Computed values

[PET-MAD-S 1.6 (machine-learned potential)] BaAlSiH (P3m1), -1% biaxial strain in the (0001) plane: elastic strain energy = 1.698 meV/atom, mean in-plane stress σ∥ (positive = tensile) = -1.300 GPa
[MACE-MPA-0 (machine-learned potential)] La6CdInC2 (P4/mmm), +1.6% biaxial strain in the (110) plane: elastic strain energy = 3.779 meV/atom, mean in-plane stress σ∥ (positive = tensile) = 1.344 GPa